DFT results

Ca2Sc2Sb2P (I4/mmm, no. 139) by r²SCAN+rVV10 → states at Fermi level with spin-orbit coupling 0.60 per eV per atom
MgHf5Ru6 (Immm, no. 71) by r²SCAN → states at Fermi level with spin-orbit coupling 0.35 per eV per atom, cohesive energy with spin-orbit coupling 6.46 eV/atom
Hf4MoGe3 (I4/mcm, no. 140) by r²SCAN → states at Fermi level with spin-orbit coupling 0.36 per eV per atom
La10Sn3Bi3 (P-62m, no. 189) by r²SCAN → states at Fermi level with spin-orbit coupling 0.58 per eV per atom
CuTi2Te4 (Fd-3m) by r²SCAN+rVV10 → states at Fermi level with spin-orbit coupling 0.52 per eV per atom
RhIrPt2 (P4mm) by r²SCAN → states at Fermi level with spin-orbit coupling 1.18 per eV per atom, cohesive energy with spin-orbit coupling 5.50 eV/atom
Pd3AgSb (P21/m, no. 11) by r²SCAN → states at Fermi level with spin-orbit coupling 0.34 per eV per atom
La2CuAg3Sn4 (P-4m2, no. 115) by r²SCAN → states at Fermi level with spin-orbit coupling 0.37 per eV per atom
Pd4Sb (Cmmm) by r²SCAN → states at Fermi level with spin-orbit coupling 0.45 per eV per atom
VCrPt2 (Cmmm, no. 65) by r²SCAN → states at Fermi level with spin-orbit coupling 0.93 per eV per atom, cohesive energy with spin-orbit coupling 5.12 eV/atom
FeTaTe5 (Cmcm, no. 63) by r²SCAN+rVV10 → states at Fermi level with spin-orbit coupling 0.37 per eV per atom
NiRh4Zn2Sn (P4/mmm, no. 123) by r²SCAN → states at Fermi level with spin-orbit coupling 0.25 per eV per atom
YPd9Sn2 (P4/mmm, no. 123) by r²SCAN → states at Fermi level with spin-orbit coupling 0.16 per eV per atom
TlCoOsO6 (P312, no. 149) by r²SCAN+U → states at Fermi level with spin-orbit coupling 0.39 per eV per atom
ordered Ta0.5Nb1.5GaC (P3m1, no. 156) by r²SCAN → states at Fermi level with spin-orbit coupling 0.42 per eV per atom
Sc2RhIr (Fm-3m) by r²SCAN → states at Fermi level with spin-orbit coupling 0.25 per eV per atom, cohesive energy with spin-orbit coupling 6.02 eV/atom